DFT results

HSE06 on r2SCAN geometries predicts that an In atom (with a share of the trapped electrons; neighbours O at 2.09, 2.09, 2.29 and 2.30 Å; nearest metal In at 2.84 Å; 2.01 Å from the defect) at an O vacancy holding one H (charge -1; as H on metal; the missing O was bonded to 2 In and 2 Zn; nearest metals In at 1.6 Å, In at 2.0 Å, Zn at 2.1 Å, Zn at 3.2 Å and Zn at 3.5 Å) in amorphous In-Ga-Zn oxide (In:Ga:Zn = 5:1:3) (remark: such values missed their lab check, which had only other elements; a learned potential made the glass; metals trap two of the electrons, and in HSE06 such forms are almost never as stable as charge +1) has a ¹¹⁵In quadrupolar coupling constant C_Q of -330 MHz and an electric-field-gradient (EFG) asymmetry η of 0.46.

DFT-r2SCAN gives a vacant zinc site in zinc-blende ZnS (space group F$\bar{4}$3m, #216) (total magnetization (μB): 1 for q = +1, 0 for q = 0) (remark: the spin is unsure; one charge would lose its carrier to a band; such energies were too low in their lab check) a vertical emission energy for recombination of a conduction band electron with the defect in charge state +1 of 2.59 eV and an E$_{opt}$ (vertical), hole photoionization to the valence band from charge +1 of 0.12 eV.